Computed values

When BaZnGaSn₂ (space group I4mm, #107) is calculated with phonons alone in r2SCAN, at 300 K, the electronic mean free path ℓ at room temperature calculated with r²SCAN is 12.8 nm.
We ran r2SCAN meta-GGA on PbCuScS3 (space group P21/m) and found that its ε_s is 47.
When NbCuB₄ (space group P6/mmm, #191) is calculated with r2SCAN meta-GGA, the E_form is -0.2 eV atom⁻¹.
We ran r2SCAN, from the optical spectrum on PbNbS₂ (space group P6₃/mmc, #194) and found that its conduction-electron plasma energy is 3.80 eV.
We ran HSE06 hybrid DFT on GeSi2 (space group Cmc21) and found that its net spin moment is 0.0 μB per atom.
When ZrOSe (space group P2₁3, #198) is calculated with an independent-particle absorption spectrum (r2SCAN, shifted to HSE06's gap), the birefringence (λ = 589 nm) is 0.000, the real refractive index (589 nm) is 2.94 and the theoretical absorption onset relative to the band gap is 0.67 eV.
We ran r2SCAN+rVV10 on Pb₂GeTeSe₂ (space group P3m1, #156) and found that its net spin moment is 0.0 μB per atom.
When Ho₂MgSi₂ (space group P4/mbm, #127) is calculated with r2SCAN meta-GGA, the E_form is -0.8 eV atom⁻¹.
When Li₄CaSn₄Te₇ (space group P2₁/m, #11) is calculated with r2SCAN+rVV10, the E_form is -0.8 eV atom⁻¹.
When AlSCl (space group P2₁/c, #14) is calculated with HSE06 hybrid DFT, the theoretical E_g (direct) is 5.81 eV.
We ran r2SCAN meta-GGA on BaTiCuAs2 (space group I-4m2) and found that its net spin moment is 0.2 μB per atom.
When Ni₃Sb (space group P6₃/mmc, #194) is calculated with r2SCAN meta-GGA, the E_form is -0.1 eV atom⁻¹. In the lab, Ni3Sb (δ, Pmmn) shows a formation enthalpy of -0.195 eV/atom.
We ran HSE06+D3 on HgICl (space group I4̄m2, #119) and found that its E_form is -0.5 eV atom⁻¹.
We ran r2SCAN, from the optical spectrum on SrNbO3 (space group Pnma) and found that its conduction-electron plasma energy is 4.66 eV.
We ran GGA-PBEsol on SrLaCd₂Ge₂ (space group P3̄m1, #164) and found that its electron-phonon resistivity at 300 K is 105 uOhm cm.
When LiPt2Cu (space group Pmm2) is calculated with r2SCAN meta-GGA, the phonon-limited electrical resistivity at room temperature in the lowest-resistivity direction is 3.96 uOhm cm, the electrical resistivity anisotropy ratio (max/min) is 3.18, the electrical resistivity due to phonon scattering at 77 K, calculated with Ziman's formula and the r2SCAN functional is 0.94 uOhm cm, the r2SCAN phonon-limited TCR at room temperature is 0.36 % per K, the Drude mean free time of electrons at room temperature from the r2SCAN functional is 20.6 fs and the r2SCAN plasma frequency is 6.56 eV.